r²SCAN+rVV10 gives the (100) surface plane of tetragonal Br6Co2Sn in I4mm an ionization energy of 6.64 eV.
r²SCAN+U gives the (010) surface plane of monoclinic CuF4NO in Cc an ionization energy of 9.03 eV.
DFT-r2SCAN predicts that the (110) surface of BaMnO2 in I-42d has an ionization energy of 2.18 eV.
DFT-r2SCAN gives the (11-20) surface plane of rhombohedral CCsN in R3m an ionization energy of 6.01 eV.
DFT-r2SCAN predicts that the (001) surface plane of monoclinic Ge2S5Tl2 in C2/c has an ionization energy of 6.27 eV.
r²SCAN+rVV10 gives the (111) surface plane of cubic MgTe4Ti2 in Fd-3m an ionization energy of 5.05 eV.
r²SCAN+U gives the (10-10) surface plane of trigonal F6FeMo in P-3m1 an ionization energy of 7.52 eV.
DFT-r2SCAN predicts that the (011) surface plane of monoclinic Na2O6RuTa in P21/c has an ionization energy of 4.83 eV.
r²SCAN+D4 gives the (001) surface plane of I-Cu2S4W an ionization energy of 5.88 eV.
DFT-r2SCAN predicts that the (010) surface plane of monoclinic BiO4P in C2/c has an ionization energy of 6.37 eV.
DFT-r2SCAN gives the (11-20) surface plane of rhombohedral Ba2CaCs6I12 in R-3 an ionization energy of 5.46 eV.
r²SCAN+rVV10 predicts that the (100) surface plane of zinc-blende HgSe has an ionization energy of 5.52 eV. Measurements on HgSe (F-43m) find an ionisation energy of 5.8 eV (photoelectric threshold).
DFT-r2SCAN gives the (101) surface plane of orthorhombic NbO5P in Pnma an ionization energy of 8.33 eV.
r²SCAN+rVV10 predicts that the (001) surface plane of monoclinic KO7P2Y in P21/c has an ionization energy of 6.94 eV.
DFT-r2SCAN predicts that the (110) surface of Na2ZnSnO4 in I-42m has an ionization energy of 4.86 eV.
DFT-r2SCAN gives the (130) surface plane of orthorhombic B4C in Cmc21 an ionization energy of 5.65 eV.
DFT-r2SCAN predicts that the (100) surface plane of ringwoodite (Mg2O4Si) has an ionization energy of 7.73 eV.
r²SCAN+rVV10 gives the (11-20) surface plane of rhombohedral K3SbSeTe3 in R3m an ionization energy of 3.87 eV.
DFT-r2SCAN gives the (10-12) surface plane of trigonal La2MoO6 in P-3 an ionization energy of 6.34 eV.
DFT-r2SCAN predicts that the (021) surface plane of orthorhombic CoNi3O4 in Cmmm has an ionization energy of 4.05 eV.
r²SCAN+U gives the (100) surface of ramsdellite MnO2 in Pnma an ionization energy of 7.43 eV.
DFT-r2SCAN predicts that the (100) surface plane of tetragonal ordered Mg0.5Cd0.5O in I41/amd has an ionization energy of 4.62 eV.
DFT-r2SCAN predicts that the (0001) surface plane of ilmenite-type CuO3V in R-3 has an ionization energy of 4.83 eV.
DFT-r2SCAN gives the (10-14) surface plane of calcite-type BO3Sc an ionization energy of 7.10 eV.
DFT-r2SCAN predicts that the (102) surface plane of tetragonal ordered CuI0.75Br0.25 in I-42m has an ionization energy of 4.89 eV.
r²SCAN+U predicts that the (0001) surface of Ni5O8 in R-3m has an ionization energy of 5.08 eV.
DFT-r2SCAN predicts that the (10-11) surface of B6P in R-3m has an ionization energy of 6.06 eV.
DFT-r2SCAN gives the (111) surface plane of tetragonal AsCsLi2 in I41/amd an ionization energy of 2.34 eV.
DFT-r2SCAN gives the (010) surface plane of monoclinic BiO5Ta in Cc an ionization energy of 6.82 eV.
DFT-r2SCAN predicts that the (0001) surface of BaSb2O6 in P-31m has an ionization energy of 4.64 eV.
DFT-r2SCAN gives the (110) surface plane of monoclinic BiNbO6Re in P21/c an ionization energy of 4.35 eV.
DFT-r2SCAN gives the (102) surface plane of tetragonal Be4CCaN2 in P4/mmm an ionization energy of 3.70 eV.